Calculations on an unsupported (100) film with a thickness of 0.95 nm, made of Mo (Im-3m) (6 atomic layers) with PBEsol on rescaled r²SCAN geometries (remark: this method missed its lab check on elements' work functions) yield an electron work function of 3.95 eV. With RPBE//r²SCAN+rVV10, we obtain for initially bare Cu(110), after adsorbing 2.8 Cl per nm² (0.72 nm² cell) (remark: r2SCAN+rVV10 missed its lab check on level shifts) an E_vac − E_F of 5.12 eV and a Φ(modified) − Φ(unmodified) of 0.83 eV.